Simulation summary

[RPBE] PtNiGeSi(100) surface (Pmn21), 5.2 Å film: vacuum work function = 4.24 eV
[HSE06@PBE] Bi2Sb2STe5 (Pm), sheet, 3 layers: calculated direct gap E_g,dir = 0.608 eV